Computed values

NbMoMgC (P-3m1) by DFT (PBEsol) -> V/N 14.9 Å^3/atom
γ-germanium(IV) nitride, -2.4% biaxial strain in the (110) plane by DFT (r2SCAN) -> V/N 9.6 Å^3/atom